Simulation summary

According to harmonic transition-state theory on RPBE//rev-vdW-DF2, the reaction Ti(CH3CH(CH3)O)(NH)* → Ti(CH3CH(CH3)O)N* + H* on N/Ti-terminated TiN(100) (remark: the barrier may be too low, as DFT didn't follow the whole path) has a lg(k_fwd/s⁻¹) at 200 °C of 3.1, a lg(k_fwd/s⁻¹) at 300 °C of 4.7, a lg(k_fwd/s⁻¹) at 400 °C of 5.9 and a log₁₀(k_−1/s⁻¹), reverse step, per site with θ = 1 for each reacting adsorbate, T = 300 °C of 12.4. At the RPBE ΔSCF on r2SCAN+rVV10 geometries level, a Sn atom (bonded to 4 N, and to O and Ir of the surface) of intact adsorbed Sn(NMe2)4 on (2×2)-O_fcc/Ir(111) at θ_O = 0.25 (at a coverage of 0.98/nm²) (remark: not checked against measurements; partly dissociated, with a bond stretched by over 18%) shows a core-level Sn 3d5/2 binding-energy shift (relative to Sn bonded to 4 N in gaseous Sn(NMe2)4, after adding the adsorbate-free surface's work function) of -0.57 eV. According to r2SCAN meta-GGA, GaN (space group P6_3mc) doped with 9.2×10²⁰ cm⁻³ of Te replacing 2.08% of the N atoms (neutral dopants on a regular lattice, r2SCAN cell of the dopant-free crystal) (remark: not checked against measurements) has an average relative change in lattice parameter for an unconstrained cell of 0.845 %, a lattice strain parallel to c on releasing the cell constraint of 0.950 %, a basal-plane strain upon cell relaxation of 0.793 %, a dopant-induced linear strain normalized to dopant density of 9.23 Å^3 and a calculated ΔEg from dopant-induced strain only of -0.175 eV. At the r2SCAN+rVV10 level, the reaction O-H* + Ru(acac)3 → O-Ru(acac)2* + Hacac (Ru(acac)3 = tris(acetylacetonato)ruthenium) at a full inhibitor layer of bis(dimethylamino)dimethylsilane (bound by SiMe2(NMe2)2 + H* → SiC4H12N* + C2H7N; 2.1 per nm²) on amorphous SiO2 film surface with an areal OH density of 4.1/nm² (1.45 nm² periodic slab model) (remark: not checked against measurements; crowded by its periodic images; one patch of a glass that a learned potential made; the slab has a lower form) shows a ΔE‡ (from the adsorbed state) of 3.14 eV. According to r2SCAN meta-GGA, an In atom (bonded to 6 O; 3.94 Å from the defect) at an O vacancy (charge +2; the missing O was bonded to 1 In, 1 Ga and 2 Zn; nearest metals In at 2.2 Å, Ga at 2.4 Å, Zn at 2.4 Å, Zn at 2.5 Å and In at 3.6 Å) in melt-quenched amorphous InGaZnO4 (quench rate 270 K/ps) (remark: such values missed their lab check, which had only other elements; a learned potential made the glass) has a C_Q(¹¹⁵In) of 258 MHz and an electric field gradient asymmetry parameter of 0.21. According to r2SCAN+rVV10//rev-vdW-DF2, CCHC(C)CHC* → CCHCCHC* + C* on Ru(10-11) (remark: not checked against measurements) has an energy of reaction with all species adsorbed separately of -0.23 eV. According to DD-RSH-CAM, a Cu(Ta) center in orthorhombic Ta3N5 (occupying 8f with 6 N neighbours at an average 2.09 Å) (remark: this method missed its lab check) has a most positive stable charge state of 2 e and a lowest stable defect charge state of -3 e. At the RPBE on rescaled PBEsol geometries level, a (332) slab of Al3Sc (L12 structure, unreconstructed, vicinal to (111), second lowest-energy edge termination in PBEsol at midway chemical potentials, whose least coordinated atom is Sc with 7 neighbours, with 0.33 more Sc atoms per period than the crystal and its terraces would have) (remark: not checked against measurements) shows a work function Φ of 4.0 eV. At the scalar-relativistic MP2 level, an isolated pair of neutral S and Te atoms (lowest electronic state found, relative to the separate atoms) (remark: not checked against measurements) shows an interaction energy at a separation of 0.45 Å of 2036.8 eV, an interaction energy at a separation of 0.5 Å of 1523.7 eV, an interaction energy at a separation of 0.6 Å of 908.4 eV, an interaction energy at a separation of 0.7 Å of 544.5 eV, an interaction energy at a separation of 0.8 Å of 334.9 eV and an interaction energy at a separation of 0.9 Å of 215.2 eV. According to ωB97X-D3(BJ), gaseous ScCl3(PH3) (name: trichloro(phosphine)scandium) has a ZPE of 0.847 eV, a min. harmonic vib. freq. of 43 cm-1 and a harmonic wavenumber of the highest-frequency mode of 2541 cm-1. According to optB88-vdW//r2SCAN+rVV10, the reaction [C6H17N2Si]* + Mo(NMe2)4 → NMe2* + [C6H17N2Si]Mo(NMe2)3* (Mo(NMe2)4 = tetrakis(dimethylamido)molybdenum) at a full inhibitor layer of bis(dimethylamino)dimethylsilane (bound by SiMe2(NMe2)2 → SiC6H17N2* + ½ H2; 2.0 per nm²) on bare Mo(110) surface (1.54 nm² periodic slab model) (remark: not checked against measurements; a structure isn't fully relaxed; from a constrained structure, not a true saddle) has a saddle-point energy relative to the isolated reactants of 2.98 eV. According to RPBE on rescaled r2SCAN geometries, interstitial H paired with Si substituting for Al in Al (Fm-3m, #225) (supercell of 108 sites, d_pair = 1.91 Å, no host neighbors in common, CN(H–Al) = 3) (remark: not checked against measurements; takes r2SCAN's k-mesh correction, which is too large for this functional) has a pair binding energy (positive when binding is favorable) of -0.059 eV.